BaAsF [Cmcm], (001) surface, 8.7 Å film | HSE | theoretical band gap: 0.00 eV
GaS [No. 166], vanadium-on-sulfur substitution, 25% V-doped | optPBE-vdW (remark: doubtful: the cell isn't fully relaxed) | theoretical gap between filled and empty levels: 0.000 eV
CaC₂ [No. 136] | vdW-DF | theoretical band gap: 2.14 eV
Co₂Ni₃Cu(0001) surface [No. 164], 18.2-Å-thick slab | r²SCAN+rVV10 | density of states within about 0.2 eV of the Fermi level: 0.887 states/eV per atom | spin polarisation near the Fermi level: -72.03 % | largest spin moment on one atom: 2.009 μB
La₃BiS₂(112̄0) surface [No. 164], 8.6-Å-thick slab | r²SCAN+SOC | density of states within about 0.2 eV of the Fermi level: 0.612 states/eV per atom
CoPSe(001) surface [No. 61], 11.1-Å-thick slab | HSE12 (remark: doubtful: it includes the strain energy of another functional's geometry) | surface energy: 0.71 J/m2
NaCl-type HgPo | r²SCAN | bulk modulus: 49 GPa
Sn3Pt2S8Se2 [P3m1], neutral S vacancy (site 3 of 8), 60-atom cell | HSE06+D3(BJ) | theoretical widest gap near the Fermi level: 0.997 eV | theoretical gap between filled and empty levels: 0.997 eV
Y4InSeS2 [I-4m2] | GGA-PBEsol | density of states within about 0.4 eV of the Fermi level: 0.305 states/eV per atom | shear modulus (Hill average): 45.16 GPa | Young's modulus (Hill average): 114.0 GPa | highest zone-centre vibration of the computed cell: 296.8 cm⁻¹ | energy of mixing from Y4InSe3 and Y4InS3 in the I4/mmm structure: 2.368 meV/atom | Poisson's ratio (Hill average): 0.262
Ga₆As₅Sb [No. 6] | DD-PBE0 | theoretical widest gap near the Fermi level: 0.407 eV | theoretical gap between filled and empty levels: 0.407 eV
Ba₃Al₂Sn₂ [No. 71] | r²SCAN+SOC (remark: doubtful: it includes the strain energy of another functional's geometry) | formation energy: -0.64 eV/atom
TaNb₉(101) surface [No. 123], 9.6-Å-thick slab | HISS | work function: 3.53 eV